DFT results

When ZrW₂TiSi₄ (space group Pmm2) is calculated with SevenNet-0 (machine-learned potential), the formation energy is -0.38 eV/atom.
When FeSbS₄ (space group Cmmm) is calculated with DFT (PBE), the formation energy is -0.02 eV/atom.
We ran DFT (PBE) on LaRh3Co3Sn4 (space group P-6m2) and found that its formation energy is -0.25 eV/atom.
We ran DFT (PBEsol) on HfZrO4 (space group Pc) and found that its formation energy is -3.61 eV/atom.
When Hf2ZrTiN4 (space group R3m) is calculated with DFT (PBE) (remark: doubtful: it includes the strain energy of another functional's geometry), the formation energy is -1.73 eV/atom.
When HfZr3Nb2N6 (space group P3m1) is calculated with r2SCAN+SOC (remark: doubtful: it includes the strain energy of another functional's geometry), the formation energy is -1.65 eV/atom.
We ran DFT (PBEsol) on NbSi₄C₅ (space group P3m1) and found that its formation energy is -0.09 eV/atom.
When Ge₄SSeTe₂ (space group C2/m) is calculated with DFT (PBE), the formation energy is -0.13 eV/atom.
When TlSbSeTe (space group Pmm2) is calculated with DFT-LDA (remark: doubtful: it includes the strain energy of another functional's geometry), the formation energy is -0.10 eV/atom.
When Re4S3Se2Te3 (space group P3m1) is calculated with PBE+D3(BJ), the formation energy is -0.09 eV/atom.
We ran DFT (PBEsol) on AlGa₅As₆ (space group P31m) and found that its formation energy is -0.32 eV/atom.
We ran DFT-LDA on Ti₅V₃Si₈ (space group Cmmm) (remark: doubtful: it includes the strain energy of another functional's geometry) and found that its formation energy is -0.50 eV/atom.
When LiSbS2 (space group C2/c) is calculated with MACE-MPA-0 (machine-learned potential), the formation energy is -0.68 eV/atom.
When Ta₃W₃N₄ (space group P4mm) is calculated with DFT (PBE), the formation energy is -0.64 eV/atom.
When In₅Ga₃Te₃Se₅ (space group Cm) is calculated with SevenNet-l3i5+D3(BJ) (machine-learned potential), the formation energy is -0.40 eV/atom.
We ran MACE-MPA-0 (machine-learned potential) on InAl₂P₃ (space group Cm) and found that its formation energy is -0.48 eV/atom.
We ran MACE-MPA-0 (machine-learned potential) on AgAsS₂ (space group R3̄m) and found that its formation energy is -0.04 eV/atom.
When GaAlNSb (space group R3m) is calculated with DFT-LDA (remark: doubtful: it includes the strain energy of another functional's geometry), the formation energy is -0.23 eV/atom.
We ran DFT-LDA on PdNi3Ag2Sn2 (space group Pm) (remark: doubtful: it includes the strain energy of another functional's geometry) and found that its formation energy is -0.06 eV/atom.
When AlB₅N₃P₃ (space group P3m1) is calculated with DFT-LDA (remark: doubtful: it includes the strain energy of another functional's geometry), the formation energy is 0.06 eV/atom.
We ran DFT (PBEsol) on In2AlSb3 (space group C2221) and found that its formation energy is -0.08 eV/atom.
When MoReTe4 (space group P-6m2) is calculated with DFT-LDA, the formation energy is -0.06 eV/atom.
We ran MACE-MPA-0 (machine-learned potential) on PbTi2HfO6 (space group P4/mmm) and found that its formation energy is -2.44 eV/atom.
We ran r2SCAN meta-GGA on BiCo6InN2 (space group P4/mmm) (remark: doubtful: it includes the strain energy of another functional's geometry) and found that its formation energy is 0.15 eV/atom.